First-principles data

Within RPBE//r2SCAN+rVV10, the etch step (*N)2(*NH)HfF + HF(g) + H2O(g) → (*N)2HfF2···*NH2 + H2O(g) (HF adding across the Hf-N back bond (to *NH), with H2O as the proton's relay; Hf in place of the reacting Si atom; the site also has a dative bond to *NH) on β-Si3N4(0001) surface with 6.0 NH2 groups and 6.0 NH groups per nm² (lateral cell size: 1.50 nm²) (remark: r2SCAN+rVV10 missed its lab check on barriers) is found to have a ΔE‡ relative to the adsorbed reactants of 0.69 eV and an activation barrier in the backward direction from an intermediate of 1.05 eV.
gaseous Pt(OH)2 (name: dihydroxoplatinum) was studied in G0W0@ωB97X-D3(BJ)//ωB97X-D3(BJ) (remark: not checked against measurements; a ground state's spin is unsure), where its BE of occupied level 1 (levels counted from the highest, degeneracies grouped) equals 9.7 eV, its BE of occupied level 2 (levels counted from the highest, degeneracies grouped) equals 10.0 eV, its BE of occupied level 3 (levels counted from the highest, degeneracies grouped) equals 10.2 eV, its BE of occupied level 4 (levels counted from the highest, degeneracies grouped) equals 10.4 eV, its BE of occupied level 5 (levels counted from the highest, degeneracies grouped) equals 10.8 eV and its BE of occupied level 6 (levels counted from the highest, degeneracies grouped) equals 11.3 eV.
The etch step (*O)SiF3 + HF(g) + NH3(g) → *OH + NH3(g) + SiF4(g) (HF breaking the last Si-O back bond, with NH3 as the proton's relay; once the site has reacted with 2 HF) on amorphous SiO2 with a surface concentration of 1.4 free –OH sites/nm² (Si site, reactant r(Si-F) = 1.56, 1.57, 1.58 Å and r(Si-O) = 1.59 Å, rupture of the 1.59 Å bond, A_cell = 1.45 nm²) was studied in rev-vdW-DF2//r2SCAN+rVV10 (remark: not checked against measurements; one patch of a glass that a learned potential made; one site of one small amorphous model; the surface is metastable, as it has a lower form), where its combined adsorption energy E_ads of both molecules in the pre-reaction complex (negative if favourable) equals -1.24 eV, its reaction energy from separated reactants to separated products equals -0.06 eV, its reaction energy from separated reactants to separated products at the most favorable site found equals -0.15 eV, its reaction energy from separated reactants to adsorbed products equals -1.15 eV and its total desorption energy of the two gaseous products equals 1.09 eV.
Within r2SCAN+rVV10, a Sb monomer on bare InP(110) (remark: this method missed its lab check on barriers; a lower route may have been missed) is found to have an activation energy for adatom hopping along the easiest direction of 0.435 eV.
Cleavage through a sheet of Pd on Ir sites in the (111) plane of cubic Ir (Fm-3m) (1 Pd per 4 primitive in-plane unit cells (planar density 3.91 × 10¹⁴ cm⁻²), electrically neutral cell, fracture plane between layers initially 2.22 Å apart) was studied in PBEsol on rescaled r2SCAN geometries (remark: the same calculation in r2SCAN missed its lab check), where its change in relaxed cleavage energy per palladium atom (energy of segregation from the crystal to the cleaved surface, negative means embrittlement) equals -0.52 eV and its relaxed (W_sep − W_sep,pure)/W_sep,pure equals -6.1 %.
Re6 cluster adsorbed on clean TaC(100) (lowest-energy geometry found, no chemical reaction with the support) was studied in RPBE (remark: the same calculation in r2SCAN+rVV10 missed its lab check), where its island binding energy per atom with respect to well-separated adatoms (> 0 if bound) equals 1.87 eV, its adatom detachment energy (one atom, final state an isolated adatom) equals 1.73 eV, its ΔE per atom relative to bulk metal equals 1.55 eV, its Eb = (E_slab + n E_atom − E_cluster/slab)/n equals 5.49 eV, its E_frag (4 + 2 atoms, fragments adsorbed) equals 2.02 eV and its E_frag (3 + 3 atoms, fragments adsorbed) equals 3.20 eV.
monoclinic Sr4Sn3O10 (strontium tin oxide) (P21/c) was studied in r2SCAN+rVV10 with PBEsol's Born charges and ε∞ (remark: the Ruddlesden-Popper cell can't hold tilts that may lower it), where its low-frequency dielectric constant (at 0 K) equals 16.
the product complex of the gas-phase abstraction Cu(iPr-amd) + O → Cu(CH3CH(CH3)NC(CH2)NCH(CH3)CH3) + OH (triplet; iPr-amd: N,N'-diisopropylacetamidinate) was studied in r2SCAN-D4//ωB97X-D3(BJ) (remark: not checked against measurements), where its ΔH_298 with respect to the isolated reactants equals -386.6 kJ mol⁻¹.
amorphous In2O3 (no defects) was studied in LAK on r2SCAN geometries (remark: such values missed their lab check; a learned potential made the glass), where its ¹⁷O ⟨abs(C_Q)⟩ (mean over 7 quenched cells) equals 2.85 MHz, its minimum over 7 quenched structures of the average absolute quadrupolar coupling C_Q for ¹⁷O equals 2.71 MHz, its ¹⁷O NMR quadrupolar coupling C_Q (mean absolute value, maximum over 7 melt-quench models) equals 3.07 MHz and its 1σ spread of the average magnitude of the ¹⁷O nuclear quadrupole coupling constant (C_Q) over 7 quenched structures equals 0.12 MHz.
An O atom (bonded to 1 In and 2 Ga at 1.84 to 2.13 Å) in amorphous In-Ga-Zn oxide (In:Ga:Zn = 2:3:1) (defect-free, quenched sample 6) was studied in LAK on r2SCAN geometries (remark: such values missed their lab check; a learned potential made the glass), where its ¹⁷O quadrupolar coupling constant C_Q equals 5.94 MHz.
Within r²SCAN, an O atom (bonded to 1 In and 2 Ga; 3.98 Å from the defect) at interstitial H (charge -1; as a hydroxyl; nearest metals Ga at 2.4 Å, In at 2.6 Å, Ga at 2.7 Å, Ga at 2.9 Å and Ga at 2.9 Å) in amorphous indium-gallium oxide (1:5 In:Ga) (remark: not checked against measurements; a learned potential made the glass; metals trap two of the electrons, and in HSE06 such forms are almost never as stable as charge +1; without the cell's charged background, about 0.2 eV higher per unit of positive charge; with the core hole its sign may differ) is found to have an initial-state O 1s core-level shift (CLS) from the mean O binding energy in the defect-free film of 0.26 eV and an initial-state contribution to the O 1s binding energy shift, referenced to the same atom with no defect present of -0.19 eV.
Within rev-vdW-DF2, PH3* → PH2* + H* on η2-CuAl(001) (Al/Cu-terminated, axis convention b < c < a) (remark: this method missed its lab check) is found to have a reaction barrier measured from the adsorbed reactant of 0.51 eV and an ETS − E(gas-phase reactant) of -0.17 eV.
Within HSE06 on r2SCAN geometries, a Zn atom (bonded to 4 O; 2.46 Å from the defect) at interstitial H (charge -1; as a hydroxyl; nearest metals Zn at 2.5 Å, Ga at 2.5 Å, Zn at 2.5 Å, Ga at 2.6 Å and Ga at 3.0 Å) in amorphous gallium-zinc oxide (1:1 Ga:Zn) (remark: such values missed their lab check; a learned potential made the glass; metals trap two of the electrons; includes a lasting rearrangement of the glass; the sign means little, as η is near 1) is found to have a nuclear quadrupole coupling constant C_Q of ⁶⁷Zn of 22.6 MHz.
Within r²SCAN, vacancy-mediated migration of Bi in cubic TiN (titanium nitride) (Fm-3m) (occupying the Ti lattice site, associated with a missing Ti atom) is found to have a net Bader charge of the Bi atom in the transition state of 1.68 e, a Bi magnetic moment at the saddle point of 0 μB, a defect relaxation volume in the saddle-point configuration of 17.3 Å^3 and a shortest Bi–N separation in the transition-state geometry of 2.19 angstrom.
Within r²SCAN, Cl interstitial in 1:1:4 (In:Ga:Zn) amorphous In-Ga-Zn oxide (at a site where it is a chloride anion at net charge -1, Cl bound to Zn neighbors at 2.32 and 2.67 Å, electron chemical potential at the CBM, μ_Cl = ½μ(Cl2)) (remark: a learned potential made the glass; not checked against measurements; one site in one model) is found to have a charged-state formation energy (q = -1) of -1.50 eV.
An In–vacancy defect pair (In_Ga–V_Ga) in GaN (gallium nitride) (charge 0, spin 3/2, about Cs symmetry, nucleus: Ga with 4 N at 1.92 to 1.94 Å, 1.94 Å from the atom with the most spin, mean of 2 alike) was studied in DD-PBE0 on HSE06 geometries, where its CQ(⁶⁹Ga) equals 12.1 MHz and its Voronoi spin population of the atom equals -0.004 electrons.